Computed values

LaVN<sub>3</sub> [P1]
functional: DFT-r2SCAN
44 component of the elastic stiffness tensor in Voigt notation: 41.6 GPa
55 component of the elastic stiffness tensor in Voigt notation: 48.6 GPa
66 component of the elastic stiffness tensor in Voigt notation: 64.9 GPa
14 component of the elastic stiffness tensor in Voigt notation: -1.2 GPa
15 component of the elastic stiffness tensor in Voigt notation: 10.1 GPa
16 component of the elastic stiffness tensor in Voigt notation: 5.0 GPa

Heusler Ru2TiSn [Fm-3m]
functional: DFT-r2SCAN
average Bader volume per Ru atom: 18.2 Å³
average Bader volume per Ti atom: 9.3 Å³
average Bader volume per Sn atom: 15.4 Å³